Within PBE0-D3(BJ)/SMD//B3LYP-D4, the aqueous cleavage of the P-O bond of PO(OH)2-OPO(OH)2 (a cluster model of phosphosilicate glass) by F⁻ (3 additional explicit water molecules, 1 M etchant, associative mechanism) (remark: this method missed its lab check; the change with temperature is unreliable) is found to have a log10 of the Eyring rate constant per bond (s⁻¹) at 80 °C and 1 M etchant of -0.5.